Computed values

Crystal; Space group; System; Method; Theoretical minimum direct band gap [eV]
O6Si2Sn; C222; +1.2% strain applied along the [010] axis; HSE06@PBE; 5.131